## SiOCH, modeled as methylated amorphous SiO2 with 2.8 Si-CH3 and 1.4 OH per nm², Mo(CO)6 adsorbed, 1.45 nm² cell
transition-state theory on ωB97M-V//r2SCAN+rVV10 results
remark: not checked against measurements; one patch of a glass that a learned potential made; the slab may have a lower form
Arrhenius activation energy of molecular desorption (250 °C): 0.52 eV
log10 of the rate constant of molecular desorption in s⁻¹ (150 °C): 10.6
log10 of the rate constant of molecular desorption in s⁻¹ (250 °C): 11.9
log10 of the rate constant of molecular desorption in s⁻¹ (350 °C): 12.7